Computed values

At the r2SCAN meta-GGA level, Yb8Tl3 in P-1, no. 2 shows an average net Bader charge per Yb atom of 0.94 e and an average net Bader charge per Tl atom of -2.50 e.

At the r2SCAN meta-GGA level, SrCu2Zn in Pmmn, no. 59 shows a principal component of the electric field gradient at the strontium site of -5.97 ×10²¹ V/m², a Sr-site field-gradient asymmetry parameter of 0.23, a size of the Sr NMR quadrupolar coupling CQ of 44.1 MHz, a highest-frequency Sr NQR line of 7.31 MHz, a principal component of the electric field gradient at the copper site of 5.76 ×10²¹ V/m² and a Cu-site field-gradient asymmetry parameter of 0.17.

At the r2SCAN meta-GGA level, TiFeCuSn in F-43m, no. 216 shows an imaginary part of the interband dielectric function at 0.5 eV of 42, an imaginary part of the interband dielectric function at 0.75 eV of 31, an imaginary part of the interband dielectric function at 1 eV of 27, an imaginary part of the interband dielectric function at 1.25 eV of 20, an imaginary part of the interband dielectric function at 1.5 eV of 16 and an imaginary part of the interband dielectric function at 2 eV of 15.

At the r2SCAN meta-GGA level, MnCo3Si4 in R3, no. 146 shows a Mn 3d PDOS at EF (states/eV/Mn atom) of 0.23, a Co 3d PDOS at EF (states/eV/Co atom) of 0.073 and a Si 3p PDOS at EF (states/eV/Si atom) of 0.017.